Simulation summary

At the r2SCAN level, interstitial O at the asymmetric Σ51 (1 4̄ 0)/(1̄0 2̄ 7) GB (48.9°) in bcc Mo (number 76 of 121 candidate sites, most stable first, ranked by a machine-learned force field, solute areal density 0.81 nm⁻²) (remark: not checked against measurements; the solute changed the boundary's structure) shows a segregation energy from its most stable site in bulk Mo (negative if bound) of -1.56 eV.